Task: estimate the GGA-PBEsol result for BaSrZr2O3N2 [P4/nmm].
Answer: average volume per atom 15.6 Å3/atom